Simulation summary

formula	space group	case	functional	remark	result
intermetallic AuCu$_{3}$Sn$_{4}$(10-10) surface	P-3m1, trigonal	d$_{slab}$ = 7.2 Å	DFT (PBEsol)	doubtful	DOS within ~0.2 eV of E$_{F}$ 0.527 states/eV per atom
Li$_{2}$HgHF$_{6}$	C2/m, monoclinic	-	DFT (PBEsol)	-	DOS within ~0.2 eV of E$_{F}$ 0.314 states/eV per atom; isotropic shear modulus μ (Hill approximation) 22.73 GPa; modulus of elasticity (Hill average) 59.07 GPa; Poisson's ratio ν$_{H}$ in the Hill approximation 0.299; polycrystalline P-wave velocity 3.968 km s⁻¹; speed of sound (shear waves, polycrystal) 2.123 km s⁻¹